Task: estimate the Quantum ESPRESSO (PBE, charged gate) result for CH3|Ge2|Br at +0.45% strain with 6×10¹² holes per cm².
Answer: Stark shift of the gap -20 meV

Task: estimate the DFT (r2SCAN) result for BaCa(OCN)4 (space group I-4).
Answer: volume 17.1 Å³/atom

Task: estimate the DFT (r2SCAN) result for NiPtGa (space group C2/m).
Answer: density 13.51 g/cm³, energy above competing phases 11 meV/atom, cohesive energy 4.88 eV/atom and states at Fermi level 0.40 per eV per atom

Task: estimate the DFT (r2SCAN) result for LaPtCuPb2 (space group P4/nmm).
Answer: density 11.37 g/cm³, energy above competing phases 105 meV/atom, cohesive energy 4.33 eV/atom and states at Fermi level 0.36 per eV per atom

Task: estimate the r2SCAN+rVV10, averaged at 300 K result for Tl2SnCl4F2 (space group C2/m).
Answer: mean hole mass 0.86 mₑ

Task: estimate the DFT (PBEsol) result for MgOsSi (space group Pnma).
Answer: volume 14.7 Å³/atom

Task: estimate the PET-MAD (on structures that it relaxed, not DFT) result for the (010) surface of LaNiAl2 (space group Cmcm).
Answer: barrier to splitting gaseous NH3 by a learned potential, which relaxed the structures 0.00 eV and barrier to splitting adsorbed NH3 by a learned potential, which relaxed the structures 0.52 eV

Task: estimate the r2SCAN+rVV10 result for TlSbF8 (space group P21).
Answer: volume 17.0 Å³/atom

Q: What does DFT (r2SCAN) give for BeCN2 (space group Pna21)?
A: The calculated band gap is 6.01 eV.

Task: estimate the hybrid DFT (HSE06) result for Mg6MoH12 (space group R-3).
Answer: calculated least direct gap 2.43 eV

Q: What does DFT (r2SCAN) give for lithium titanyl phosphate (space group Pnnm)?
A: The net magnetic moment is 0.00 μB/atom.

Task: estimate the r2SCAN+rVV10 result for CdBrCl (space group P3m1).
Answer: volume 26.7 Å³/atom